## SrZnAl2S5 [C222]
DFT (r2SCAN) results
ΔHf: -1.4 eV/atom

## manganese disilicide [I4/mmm]
DFT (r2SCAN) results
bulk modulus B0: 175 GPa

## ZrNiP2 [P4/nmm]
the RPA on the bulk modulus (on r2SCAN's orbitals) results
bulk modulus in the random-phase approximation: 164 GPa

## Cu4ZrO4 [P-1]
DFT (r2SCAN) results
magnetic moment: 0.0 μ_B/atom